First-principles data

AlTaSe₂Te₂, two-dimensional structure, -3% uniaxial strain along the shortest lattice vector / DFT (PBE) (remark: doubtful) / energy relative to the unstrained cell 5.543 meV/atom
orthorhombic PbCdSSe [Amm2, no. 38] / rev-vdW-DF2 / density of states within about 0.2 eV of the Fermi level 0.123 states/eV per atom
orthorhombic InGaB₂N₄ [Amm2, no. 38] / DFT-LDA / volume 9.1 Å³ per atom
monoclinic W₃TiSi₅ [Cm, no. 8] / r²SCAN+rVV10 (remark: doubtful: it includes the strain energy of another functional's geometry) / formation energy -0.28 eV per atom
tetragonal Sr₂HfMnO₆ [P4/mmm, no. 123], -3% strain applied along the [001] axis / DFT (PBE) (remark: not the ground state) / mean transverse strain 0.642 %
matlockite-type SrFCl [P4/nmm, no. 129], -1.5% strain applied along the [100] axis / PET-MAD-S 1.6 (machine-learned potential) / energy relative to the unstrained cell 0.956 meV/atom / uniaxial stress, positive in tension -0.996 GPa
tetragonal Na₂Zn₂CSe [P4mm, no. 99], +3% strain applied along the [110] axis / PET-OMat-S (machine-learned potential) / energy relative to the unstrained cell 3.732 meV/atom / uniaxial stress, positive in tension 2.181 GPa
trigonal W₂Mo₂S₇Se [P3m1, no. 156], -0.5% isotropic strain within the (0001) plane / PBE+D3(BJ) / electron effective mass 0.54 electron masses